According to DFT-PBEsol, CdPbAs2 in Aem2 has a ΔEf of 0.1 eV atom⁻¹.